{"compound": "Fe2VSi", "space_group": "Fm-3m", "system": "double counting: fixed, kelvin: 600", "method": "r²SCAN+DMFT at 600 K with a fixed double counting", "share of the density of states projected onto magnetic ions at the poorer gap edge in dynamical mean-field theory (0 if there is no gap or a wide band sets it) [%]": 0.00}
{"compound": "Fe5B2", "space_group": "Cmmm, orthorhombic", "system": "double counting: fixed, kelvin: 600", "method": "r²SCAN+DMFT at 600 K with a fixed double counting", "share of the density of states projected onto magnetic ions at the poorer gap edge in dynamical mean-field theory (0 if there is no gap or a wide band sets it) [%]": 0.00}
{"compound": "Sr6Co4O13", "space_group": "Cmmm, orthorhombic", "system": "double counting: following, kelvin: 600", "method": "PBEsol+DMFT at 600 K", "share of the density of states projected onto magnetic ions at the poorer gap edge in dynamical mean-field theory (0 if there is no gap or a wide band sets it) [%]": 0.00}
{"compound": "Fe6CoSi", "space_group": "P4/mmm, tetragonal", "system": "double counting: fixed, kelvin: 600", "method": "r²SCAN+DMFT at 600 K with a fixed double counting", "share of the density of states projected onto magnetic ions at the poorer gap edge in dynamical mean-field theory (0 if there is no gap or a wide band sets it) [%]": 0.00}
{"compound": "barite-type barium manganate", "system": "double counting: following, kelvin: 600", "method": "r²SCAN+DMFT at 600 K", "share of the density of states projected onto magnetic ions at the poorer gap edge in dynamical mean-field theory (0 if there is no gap or a wide band sets it) [%]": 0.00}
{"compound": "brunogeierite (iron orthogermanate)", "system": "double counting: following, kelvin: 600", "method": "PBEsol+DMFT at 600 K", "share of the density of states projected onto magnetic ions at the poorer gap edge in dynamical mean-field theory (0 if there is no gap or a wide band sets it) [%]": 0.00}
{"compound": "CoNiSi", "space_group": "Pnma, orthorhombic", "system": "double counting: fixed, kelvin: 600", "method": "r²SCAN+DMFT at 600 K with a fixed double counting", "share of the density of states projected onto magnetic ions at the poorer gap edge in dynamical mean-field theory (0 if there is no gap or a wide band sets it) [%]": 0.00}
{"compound": "W2MoMn3B4", "space_group": "Amm2, orthorhombic", "system": "double counting: fixed, kelvin: 600", "method": "r²SCAN+DMFT at 600 K with a fixed double counting", "share of the density of states projected onto magnetic ions at the poorer gap edge in dynamical mean-field theory (0 if there is no gap or a wide band sets it) [%]": 0.00}
{"compound": "Fe14InSi", "space_group": "P4/mmm, tetragonal", "system": "double counting: fixed, kelvin: 600", "method": "r²SCAN+DMFT at 600 K with a fixed double counting", "share of the density of states projected onto magnetic ions at the poorer gap edge in dynamical mean-field theory (0 if there is no gap or a wide band sets it) [%]": 0.00}
{"compound": "inverse trirutile Cr2WO6", "space_group": "P42/mnm", "system": "double counting: following, kelvin: 600", "method": "r²SCAN+DMFT at 600 K", "share of the density of states projected onto magnetic ions at the poorer gap edge in dynamical mean-field theory (0 if there is no gap or a wide band sets it) [%]": 27}
{"compound": "Fe7Ni2", "space_group": "P-3m1, trigonal", "system": "double counting: fixed, kelvin: 600", "method": "r²SCAN+DMFT at 600 K with a fixed double counting", "share of the density of states projected onto magnetic ions at the poorer gap edge in dynamical mean-field theory (0 if there is no gap or a wide band sets it) [%]": 0.00}
{"compound": "Co3In2O8", "space_group": "C2/m, monoclinic", "system": "double counting: following, kelvin: 600", "method": "r²SCAN+DMFT at 600 K", "share of the density of states projected onto magnetic ions at the poorer gap edge in dynamical mean-field theory (0 if there is no gap or a wide band sets it) [%]": 0.00}